Simulation summary

| Formula | Space group | Case | Theory | Result |
|---|---|---|---|---|
| Mg3Au4Zn | P4/mmm | - | r²SCAN | length of lattice vector a 3.264 angstrom; c lattice constant 12.76 angstrom; crystal density 11.31 g/cm³; average nearest-neighbor distance 2.796 angstrom; separation of the closest pair of atoms 2.749 angstrom |
| Al₂Pd | Fm3̄m | point defect Pb_Pd, substituted fraction x = 1/16 | GGA-PBEsol | substitution energy E_sub 2.65 eV |